First-principles data

When HfZrTiS6 (Cm) is calculated with MACE-MPA-0+D3(BJ) (machine-learned potential), the formation energy is -1.56 eV/atom.